{"compound": "free-standing (001) slab of monoclinic (P21/c) ZrO2 with 8 cation layers", "system": "each surface carrying 2 added H2O per 27 Å²", "method": "r2SCAN+rVV10", "remark": "not checked against measurements", "mean bond length of O bound to 2 cations (at the surface) [Å]": 2.05, "mean Bader charge of O bound to 2 cations (at the surface) [e]": -1.28, "mean bond length of O bound to 3 cations (at the surface) [Å]": 2.11, "mean Bader charge of O bound to 3 cations (at the surface) [e]": -1.31, "mean bond length of OH bound to 2 cations (at the surface) [Å]": 2.20, "mean Bader charge of OH bound to 2 cations (at the surface) [e]": -0.71}
{"compound": "a free-standing (112) film of 8 cation layers cut from tetragonal (P42/nmc) Hf0.5Zr0.5O2", "system": "indexed on a 3.6 × 3.6 × 5.2 Å cell, Hf and Zr in alternate planes, 2×1 cell, bare", "method": "r2SCAN+rVV10", "remark": "not checked against measurements; it may have no barrier to the lower form; only metastable", "mean bond length of O bound to 2 cations (at the surface) [Å]": 2.03, "mean Bader charge of O bound to 2 cations (at the surface) [e]": -1.26, "mean bond length of O bound to 3 cations (at the surface) [Å]": 2.11, "mean Bader charge of O bound to 3 cations (at the surface) [e]": -1.31}
{"compound": "vacuum-separated HfO2 (110) slab containing 8 cation planes and constructed from the non-centrosymmetric orthorhombic structure (space group Pca2_1)", "system": "polar axis: c, biaxial strain: -1.5%, adsorbates: none", "method": "r2SCAN+rVV10", "remark": "not checked against measurements", "mean bond length of O bound to 2 cations (at the surface) [Å]": 2.00, "mean Bader charge of O bound to 2 cations (at the surface) [e]": -1.26, "mean bond length of O bound to 3 cations (at the surface) [Å]": 2.08, "mean Bader charge of O bound to 3 cations (at the surface) [e]": -1.30}